formula & symmetry & case & method & result \\
\hline
Zr3SnN & Cmcm & - & the Boltzmann equation for a metal (r²SCAN, scaled by Ziman's formula, with PBEsol's spin-orbit correction) & phonon-limited resistivity at 77 K from the Ziman formula (r2SCAN, including any spin-orbit correction) 4.98 uOhm cm \\
cubic dysprosium tin oxide Dy₂Sn₂O₇ & Fd3̄m & - & r²SCAN & calculated density 8.00 g/cm³; ΔE vs. competing phases -71 meV per atom \\
triclinic chromium vanadium molybdenum oxide CrVMoO₇ & P1̄ & - & Boltzmann equation in r²SCAN+U & relative contribution of phonon coherences to the lattice thermal conductivity at room temperature (BTE, r2SCAN+U) 18.00 %; mean relative phonon linewidth at room temperature (BTE, r2SCAN+U) 2.90 % \\
tetragonal calcium rhodium germanide CaRhGe & P4/nmm & spin-orbit: if heavy & anisotropic Eliashberg theory in r²SCAN & anisotropic Eliashberg Tc (r2SCAN, with any spin-orbit correction) 0.0 K \\